First-principles data

According to r2SCAN+rVV10, monoclinic PdCo3SiGe3 [Cm, #8] has a DOS within ~0.4 eV of E_F of 0.521 states/eV per atom.